Tetrakis(dimethylamido)hafnium adsorbed on a full inhibitor layer of benzoic acid (bound by PhCOOH + OH* → C7H5O2* + H2O; 5.0 per nm²) on a-HfO<sub>2</sub> (6.7 OH/nm²) (slab cell with a surface area of 1.19 nm²) was studied in optB88-vdW//r2SCAN+rVV10 (remark: not checked against measurements; one patch of a glass that a learned potential made), where its adsorption energy for molecular (undissociated) adsorption, negative if favourable equals -1.01 eV.
Within optB88-vdW//r2SCAN+rVV10, the reaction Ru(tmm)(CO)3 → Ru(tmm)(CO)2* + CO* (Ru(tmm)(CO)3 = tricarbonyl(trimethylenemethane)ruthenium) at a full inhibitor layer of benzenethiol (bound by PhSH → C6H5S* + ½ H2; 1.9 per nm²) on clean Ru(0001) (slab cell with a surface area of 1.57 nm²) (remark: not checked against measurements; the inhibitors move aside, over an unknown barrier) is found to have an energy of the adsorbed products relative to the separated reactants of -0.42 eV.
Within rev-vdW-DF2//r2SCAN+rVV10, the reaction HfCp(NMe2)3 → C11H22HfN3* + H* (by C-H scission; HfCp(NMe2)3 = (cyclopentadienyl)tris(dimethylamido)hafnium) at a full inhibitor layer of thiophene (bound by thiophene → C4H3S* + ½ H2; 4.7 per nm²) on bare Cu(111) (1.48 nm² cell) (remark: not checked against measurements; a product has no bond to the surface, and might desorb) is found to have an energy of the adsorbed products relative to the separated reactants of 0.84 eV.
The reaction Mo(PhEt)(PhEt·H)* + H2 → Mo(PhEt·H)(H2)* + PhEt (with the co-reactant's H-H bond parted) on amorphous SiO2 with 4.1 OH per nm², carrying the product of O-H* + Mo(PhEt)2 → O-Mo(PhEt)(PhEt·H)* (1.45 nm² cell, gas at 10 Pa) was studied in transition-state theory on HSE06-D3(BJ)//r2SCAN+rVV10 (remark: not checked against measurements; a lower path may exist; a structure isn't fully relaxed; one patch of a glass that a learned potential made; the adsorbed product is no minimum; the precursor's own reaction is doubtful; the slab has a lower form), where its lg(r<sub>net</sub> / s⁻¹) per site, competing pathways excluded, T = 450 °C equals -6.3.
Within transition-state theory on optB88-vdW//r2SCAN+rVV10, the reaction Mo(CO)6 → Mo(CO)5* + CO* at a full inhibitor layer of 3-hexyne (bound by hexyne → C6H9* + ½ H2; 2.8 per nm²) on bare TiN(100) (1.78 nm² cell, gas at 10 Pa) (remark: not checked against measurements; from a constrained structure, not a true saddle; its electronic state is in doubt; with estimated vibrations) is found to have an Arrhenius activation energy referenced to the adsorbed state at 250 °C of 1.22 eV, a log k (base 10, k in s⁻¹) for the surface reaction from the adsorbed state at 250 °C of -1.1, a log k<sub>b</sub> (base 10, backward reaction, s⁻¹) at 250 °C of 8.0 and a log10 of the forward rate per site in s⁻¹ at 250 °C, ignoring the reverse reaction of -8.4.
Within r2SCAN+rVV10, the reaction Hf(MeCp)2Me2 → C14H19Hf* + H* (by C-H scission; Hf(MeCp)2Me2 = dimethylbis(methylcyclopentadienyl)hafnium) at a full inhibitor layer of bis(dimethylamino)dimethylsilane (bound by SiMe2(NMe2)2 → SiC4H12N* + C2H6N*; 1.3 per nm²), less one molecule per cell, on bare W(110) (1.48 nm² cell) is found to have a d<sub>TS</sub>(C–H), reacting atoms of 1.52 Å, a d<sub>TS</sub>(H–W), reacting atoms of 3.12 Å and a d<sub>TS</sub>(C–W), reacting atoms of 2.43 Å.
Within transition-state theory on ωB97M-V//r2SCAN+rVV10, the reaction C4H10O3P* + H2 → BuPO3H2 + H* at a full inhibitor layer of butylphosphonic acid (bound by BuPO3H2 + OH* → PC4H10O3* + H2O; 1.4 per nm²) on model native oxide of W: a-WO<sub>3</sub>, 4.1 OH nm⁻² (1.46 nm² periodic slab, gas held at 10 Pa) (remark: r2SCAN+rVV10 missed its lab check on layers' densities and losses; a lower path may exist; one patch of a glass that a learned potential made) is found to have an Arrhenius activation energy referenced to the adsorbed state at 250 °C of 2.45 eV, a log k (base 10, k in s⁻¹) for the surface reaction from the adsorbed state at 250 °C of -13.1, a log k<sub>b</sub> (base 10, backward reaction, s⁻¹) at 250 °C of 1.6 and a log10 of the reactive sticking probability at 250 °C of -26.2.